Computed values

ordered ScAl0.5Ga0.5O3 (Cm, #8), under 4 GPa pressure / PBEsol / electron effective mass m*: 0.59 m_0
ZrGe2S2O4 (P1, #1) / PBEsol (remark: doubtful) / electron effective mass m*: 1.60 m_0
chalcopyrite copper gallium sulfide (I-42d, #122) / PBE / electron effective mass m*: 0.14 m_0 [observed: electron mass 0.13 m_e (phase-shift-difference)]
rock-salt RbBr (Fm-3m) / r2SCAN / electron effective mass m*: 0.37 m_0
Bi3SbSe6, freestanding sheet / LDA / electron effective mass m*: 0.10 m_0
ordered AlP0.5As0.5 (P3m1, #156) / r2SCAN / electron effective mass m*: 0.36 m_0
InScO3 (P3m1, #156) / vdW-DF-cx / electron effective mass m*: 0.34 m_0
Ca2TiSnO6 (Pmm2, #25) / PBE (remark: doubtful) / electron effective mass m*: 1.54 m_0
InGa4AlN6 (Cm) / PBEsol / electron effective mass m*: 0.18 m_0
W2S3Se (Cm), at 4 GPa / PBE (remark: doubtful) / electron effective mass m*: 0.45 m_0
PbSrTi2O6 (P4mm, #99) / PBE+U (remark: doubtful) / electron effective mass m*: 0.72 m_0
edgarbaileyite (Hg6Si2O7), uniaxial [100] strain of +1.6% / LDA / electron effective mass m*: 0.64 m_0
As2SiO5 (Cmc21, #36) / PBE / electron effective mass m*: 0.64 m_0
Na2Cu2TeO6 (C2/m, #12) / PBEsol (remark: doubtful) / electron effective mass m*: 4.98 m_0
ScIn2AlO6 (Cm) / PBE / electron effective mass m*: 0.31 m_0
24R-silicon carbide (R3m, #160), under 16 GPa pressure / GFN1-xTB (tight binding) / electron effective mass m*: 0.59 m_0 [observed: SiC (α, wurtzite, P63mc) at ambient pressure: electron mass 0.6 m_e]